Simulation summary

N-Nb₂O₅ by HSE06 → theoretical energy band gap 3.04 eV; vs experiment: Nb2O5 (phase not stated): band gap = 3.4 eV (n-type)
AgC₄N₃ [Cmcm, no. 63] by DD-r²SCANH with spin-orbit coupling → theoretical energy band gap 6.99 eV